Calculated properties

We ran PBEsol+D3 on LuAlO3 (LuAP) [Imma, No. 74] and found that its calculated energy band gap is 4.46 eV.

When Sr2TeF2 [I4/mmm, No. 139] is calculated with PET-MAD-S 1.6 (machine-learned potential), the atomic volume is 22.7 Å³/atom.